trigonal InScO3 (P3m1), (11-20)-plane biaxial strain: +2.4%, cell clamped out of plane by GLLB-SC => theoretical smallest direct gap 3.954 eV
trigonal GeSe2 (germanium diselenide) (P3_221) by HSE06 hybrid DFT => theoretical smallest direct gap 1.905 eV; vs observed: GeSe2 (P21/c): band gap = 2.5 eV (crystalline)
tetragonal Pb2WMoO8 (I-4) by HSE06@PBE (remark: doubtful: the step to a band edge, which was taken from another method's bands, may not hold here) => theoretical smallest direct gap 4.441 eV
zircon lutetium orthovanadate by r2SCAN+rVV10 => theoretical smallest direct gap 3.267 eV; vs observed: band gap = 3.8 eV (single crystal)